WMoSe4 (No. 51) / LDA / reciprocal of the direction-averaged inverse hole effective mass 0.981 m₀
rutile NbO2 / LDA / mean density of states in a window of roughly ±0.2 eV centred on E_F 0.495 states/eV per atom
ScTe (No. 225), on the lattice of ScSe / AM05 / mean density of states in a window of roughly ±0.2 eV centred on E_F 0.511 states/eV per atom / mean Fermi velocity ⟨v_F⟩ 7.350 10⁵ m/s
Hf2Zr3O10 (No. 166), at 6 GPa / PBEsol / conduction-band effective mass 0.82 m₀
ErVB4 (No. 55) / PBE / formation enthalpy -0.73 eV/atom
BaReH9 (No. 194) / PBE / theoretical band gap E_g 3.85 eV
MgCuMn4O8 (F-43m) / PBEsol / formation enthalpy -1.76 eV/atom
Na6O2BrI (P4/mmm) / rSCAN / theoretical min. direct gap 2.449 eV
V3PdHg8 (No. 123) / optB86b-vdW / spin polarization near the Fermi level 32.02 % / largest local magnetic moment (spin contribution) 2.660 μB
Cs2PbSnBr6 (P4/m) / PBEsol / conduction-band effective mass 0.17 m₀
BaHg3 (No. 221) / r²SCAN (remark: without LO-TO splitting) / highest optical phonon frequency at Γ 84 cm^-1
In2AlAs2Sb (No. 44), -2.4% biaxial strain in the (010) plane / PBEsol / energy difference ΔE with respect to the unstrained lattice 11.41 meV atom⁻¹ / mean in-plane stress (negative in compression) -2.608 GPa
LuY2Ni2 (No. 58) / PBE / theoretical E_CBM − E_VBM over the mesh k-points only (may exceed the true E_g, taken as 0 if below 0.1 eV) 0.00 eV
TiTaNbN3 (No. 12) / revPBE (remark: doubtful: it includes the strain energy of another functional's geometry) / ΔE relative to the Imm2 configuration 2.017 meV atom⁻¹
Hf7V (No. 187), +2% biaxial strain in the (0001) plane / PBEsol (remark: doubtful: the average over energy may be far from the value at the Fermi level itself, and can even change the other way) / mean density of states in a window of roughly ±0.2 eV centred on E_F 1.196 states/eV per atom
NbTa5C6 (No. 164) / PET-OMAD-S (machine-learned potential) / lowest ω_opt(Γ) (< 0 if imaginary) 68.60 cm^-1
Sr2Cu2SiGe (No. 25), +1% biaxial strain in the (001) plane / PBEsol / unit-cell edge length a 4.152 Å / cell length b 4.653 Å / lattice parameter c 7.052 Å / ρ_calc 4.913 g cm⁻³ / average nearest-neighbor distance 2.658 Å / shortest Sr–neighbor distance in the first coordination shell 3.256 Å
AlN / HSE03 / theoretical band gap E_g 5.30 eV [experimental value: band gap 6.2 eV (2H, 300 K)]
Zr2Rh4AlSb (R-3m) / PBEsol / V/N 16.2 Å^3/atom
PdPtGeSi (No. 6) / SCAN / mean density of states in a window of roughly ±0.2 eV centred on E_F 0.239 states/eV per atom
W4S5Se3 (No. 8), Cm order with 25% unlike pairs / HSE06@PBE / theoretical band gap E_g 1.35 eV
Mg3Zn5S4Se4 (No. 6), +0.75% uniaxial strain along [010] / MACE-MPA-0 (machine-learned potential) / V/N 23.2 Å^3/atom
Co (No. 217) / LDA / mean density of states in a window of roughly ±0.4 eV centred on E_F 1.102 states/eV per atom / spin polarization near the Fermi level -55.45 % / largest local magnetic moment (spin contribution) 1.691 μB [experimental value: Co (phase not stated): ordered moment 1.71 μB (for Co, net of 3d and 4s parts, neutron diffraction)]
Sr2TiMnO6 (P4/mmm), +1.5% shear strain between [110] and [001] / PBE (remark: not the ground state) / theoretical band gap E_g 0.00 eV
Ti2SnCN2 (No. 156) / r²SCAN (remark: doubtful: it includes the strain energy of another functional's geometry) / formation enthalpy -0.74 eV/atom
GaAlAsSb (No. 160) / PBEsol / unit-cell edge length a 4.171 Å / lattice parameter c 20.48 Å / ρ_calc 4.736 g cm⁻³ / average nearest-neighbor distance 2.508 Å / shortest Al–neighbor distance in the first coordination shell 2.518 Å / longest Al bond length in the first coordination shell 2.669 Å
ZrNi4Zn (No. 216), -1.6% uniaxial strain along [001] / LDA / mean density of states in a window of roughly ±0.2 eV centred on E_F 0.576 states/eV per atom / energy difference ΔE with respect to the unstrained lattice 1.887 meV atom⁻¹ / applied uniaxial stress (σ > 0 for tension) -3.179 GPa
MoSe2, sheet, -2.4% uniaxial strain in its plane, at right angles to a shortest lattice vector / HSE03 / theoretical band gap E_g 1.93 eV
Pb2HfRuO6 (No. 12) / SevenNet-l3i5 (machine-learned potential) / formation enthalpy -1.76 eV/atom
rutile-type ZrO2 (No. 136) / PBEsol (remark: without LO-TO splitting) / highest optical phonon frequency at Γ 768 cm^-1 [experimental value: ZrO2 (monoclinic, P21/c): highest zone-centre phonon 757 cm⁻¹ (highest Raman-active mode, Raman spectroscopy)]
MnZn3 (No. 221) / RPBE / total magnetic moment per atom 0.49 Bohr magnetons per atom
HgNiCl4, sheet / PBE / EA 5.36 eV